DFT results

| crystal | symmetry | case | method | result |
|---|---|---|---|---|
| cubic Si₄GeC₃ | P4̄3m, cubic | -2% axial strain in the [111] direction | GGA-PBE | cell parameter a 4.665 angstrom; ρ_calc 3.616 g cm⁻³; mean nearest-neighbour (NN) spacing 1.985 angstrom; shortest Ge–neighbor distance in the first coordination shell 2.201 angstrom; longest Ge–neighbour distance in the first coordination sphere 2.211 angstrom; mean lateral strain ε_lat 0.351 % |
| tetragonal FeNiB₂ | I4̄m2, tetragonal | biaxially strained by -4.5% in the (110) plane | GGA-PBE | computed bandgap 0.00 eV |